{"compound": "ScCdRbN2", "space_group": "P-4m2", "method": "PBE", "lowest optical-branch frequency at the BZ center (negative for an imaginary mode) [1/cm]": 40.59, "mean electronic dielectric constant ε∞": 5.756, "zero-frequency electronic refractive index (directional average)": 2.399}
{"compound": "anti-CdI2-type Ta2C", "system": "-2.4% biaxial strain in the (0001) plane", "method": "LDA", "lowest optical-branch frequency at the BZ center (negative for an imaginary mode) [1/cm]": 134.6}
{"compound": "HfS2", "space_group": "P-3m1", "system": "on the lattice of PtS2", "method": "PBE+D3(BJ)", "lowest optical-branch frequency at the BZ center (negative for an imaginary mode) [1/cm]": 221.3}
{"compound": "Hg2CdSeTe2", "space_group": "P3m1", "system": "+5.4% shear strain between [1-100] and [11-20]", "method": "PET-OMAD-S+D3(BJ) (machine-learned potential)", "lowest optical-branch frequency at the BZ center (negative for an imaginary mode) [1/cm]": 13.14}